ZnTe (P6₃mc), uniaxial [112̄0] strain of -0.75% by PBE → hole eff. mass (directional harmonic avg.) 0.220 m0, E_strain 0.315 meV/atom, applied uniaxial stress (σ > 0 for tension) -0.460 GPa; vs measured: unstrained ZnTe (F-43m): hole mass = 0.65 m_e (298 K)
Y₂ScAlO₆ (P6̄m2) by LDA → hole eff. mass (directional harmonic avg.) 1.315 m0
InVO₄ (I4₁/a), lattice parameters set to YVO₄ values by PBEsol → hole eff. mass (directional harmonic avg.) 1.919 m0
Ca₃Mn₂O₈ (R3̄m) by PBEsol → hole eff. mass (directional harmonic avg.) 1.917 m0, largest local magnetic moment (spin contribution) 1.577 μB
ZrWO₅ (I4mm) by PBE (remark: doubtful) → hole eff. mass (directional harmonic avg.) 1.606 m0
ordered Ba₀.₈Ca₀.₂ZrO₃ (Cmmm) by PBE (remark: doubtful) → hole eff. mass (directional harmonic avg.) 1.343 m0
SrY₂SnO₆ (R32) by r2SCAN (remark: doubtful) → hole eff. mass (directional harmonic avg.) 2.541 m0
ordered W₀.₂₅Mo₀.₇₅S₀.₇₅Te₁.₂₅ (Cm) by rVV10 → hole eff. mass (directional harmonic avg.) 1.920 m0
CdPbSSe (P3m1) by revPBE → hole eff. mass (directional harmonic avg.) 0.899 m0
CsPbFBr₂ (P4/mmm), ε = -2.25% along [110], all other strain components zero by PBE → hole eff. mass (directional harmonic avg.) 0.217 m0, E_strain 2.128 meV/atom, applied uniaxial stress (σ > 0 for tension) -0.771 GPa
Ge7SeTe6 (R3), -1.2% biaxial strain in the (0001) plane by PBEsol → hole eff. mass (directional harmonic avg.) 0.126 m0, E_strain 2.310 meV/atom, ⟨σ∥⟩ (tension positive) -1.196 GPa
Y2InGaO6 (P-6m2), +1% uniaxial strain along [11-20] by r2SCAN → hole eff. mass (directional harmonic avg.) 1.213 m0, E_strain 0.637 meV/atom, applied uniaxial stress (σ > 0 for tension) 1.542 GPa
Y₂O₂Se (P3̄m1), uniaxial [0001] strain of -1% by LAK → hole eff. mass (directional harmonic avg.) 0.762 m0, E_strain 1.076 meV/atom, applied uniaxial stress (σ > 0 for tension) -1.692 GPa
HfZr2O6 (P-3m1) by GLLB-SC → hole eff. mass (directional harmonic avg.) 0.837 m0
ScAl5N6 (P3m1) by PBEsol → hole eff. mass (directional harmonic avg.) 1.382 m0
InGaMgO₄ (R3m), uniaxial [0001] strain of -0.5% by PBEsol (remark: doubtful) → hole eff. mass (directional harmonic avg.) 2.886 m0